Formula; Space group; System; Method; Remark; Result
CsTaBr6; C2/m; -; mBEEF; doubtful; hole mass (harmonic mean over directions) 3.171 m_e
FrAgSnCl2F4; C2; +1.6% biaxial strain in the (001) plane, other dimensions held; r2SCAN+rVV10; doubtful; hole mass (harmonic mean over directions) 6.287 m_e
Pb5S2SeTe2; I4mm; +2.4% biaxial strain parallel to (110); BLYP; doubtful; hole mass (harmonic mean over directions) 0.389 m_e
CIN; Pmmn; -; r2SCAN+D3(BJ); doubtful: it relaxed to a cell whose proportions differ from the given one's by over 8%; hole mass (harmonic mean over directions) 1.157 m_e
BaCaSeTe; R3m; -; PBEsol; -; hole mass (harmonic mean over directions) 0.405 m_e
SrMoO4; I41/a; 16 GPa; GLLB-SC; doubtful; hole mass (harmonic mean over directions) 3.305 m_e
SrPbHf2O6; Imm2; -; r2SCAN+rVV10; -; hole mass (harmonic mean over directions) 1.791 m_e
BaAg2SiTe3Se; Cmm2; -; TASK; -; hole mass (harmonic mean over directions) 0.433 m_e
C16H11ClO; P1; -; rVV10; -; hole mass (harmonic mean over directions) 2.539 m_e
CS2; Cmce; -; MS1; -; hole mass (harmonic mean over directions) 1.732 m_e
CaAgTeCl; R-3m; -; rev-vdW-DF2; -; hole mass (harmonic mean over directions) 0.508 m_e
Ga2Al2BP5; R3m; -; r2SCAN; -; hole mass (harmonic mean over directions) 0.283 m_e
pseudowollastonite-type SrSiO3; -; uniaxially strained by +1.2% along [010]; PBEsol; doubtful; hole mass (harmonic mean over directions) 4.109 m_e
C14H6Br2O2; P-1; at 2 GPa; LDA; doubtful; hole mass (harmonic mean over directions) 3.284 m_e
BaPbSn2O6; Amm2; +1% biaxial strain parallel to (001); PBEsol; -; "hole mass (harmonic mean over directions) 1.330 m_e; energy relative to the unstrained cell 2.033 meV/atom; mean in-plane stress, positive in tension 2.489 GPa"
GaB4As3PSb; P1; -1% biaxial strain parallel to (100); PBEsol; -; "hole mass (harmonic mean over directions) 0.226 m_e; energy relative to the unstrained cell 2.771 meV/atom; mean in-plane stress, positive in tension -2.859 GPa"